Within LDA+SOC, a (100) slab of tetragonal UPS (space group P4/nmm) (7.4 Å thick film) is found to have a density of states within about 0.2 eV of the Fermi level of 1.898 states/eV per atom, a largest spin moment on one atom of 1.239 μB and a largest orbital moment on one atom, in size of 1.703 μB.
A (100) slab of tetragonal ThBa₂S₆ (space group P4₂/nmc) (5.5 Å thick film) was studied in HISS (remark: doubtful: it includes the strain energy of another functional's geometry), where its surface energy equals 0.4 J/m².
Within vdW-DF3-opt1, a neutral gold vacancy (VAu) (next to 12 Au) in tetragonal CuAu₄ (space group I4/mmm) (25 atoms per supercell) is found to have a density of states within about 0.4 eV of the Fermi level of 0.274 states/eV per atom.
In substituting for Mg (14-fold site) in Mg4Rh2AuCu (space group R-3m) (1 in 16) was studied in PBEsol (remark: doubtful), where its substitution energy equals 0.0 eV.
A (100) slab of tetragonal AuCuLaGe₂ (space group I4̄m2) (8.5 Å thick film) was studied in r²SCAN+rVV10+SOC, where its work function equals 4.0 eV.
A neutral gold interstitial (Auᵢ) in orthorhombic AuPt₃La₄ (space group Pmm2) (32-site supercell, all Δμ = 0 relative to the elemental phases) was studied in PBEsol, where its defect formation energy equals 1.0 eV.
A (100) slab of Zn₂BeTe₃ (thickness ≈ 8 Å, indexed as {110} in the underlying cubic cell, S substituted for the outermost Te) was studied in HSE06, where its computed band gap equals 2.4 eV.
Mg substituting for Mo (6-fold site) in Mo3B2 (space group P4/mbm) (16.7% Mg) was studied in AM05, where its density of states within about 0.4 eV of the Fermi level equals 0.354 states/eV per atom.